compound  space group  functional  shear modulus [GPa]  modulus of elasticity [GPa]
Eu2Ta5O9  P4/mmm, #123  DFT (r2SCAN)  114  290